DFT results

NSiZr3 [Cmcm]; r2SCAN meta-GGA; color coordinate L*: 74; a* (CIELAB colour): 1; color parameter b*: 1; C*: 1
MgRhSn [F-43m]; r2SCAN meta-GGA; color coordinate L*: 81; a* (CIELAB colour): 1; color parameter b*: 6; C*: 6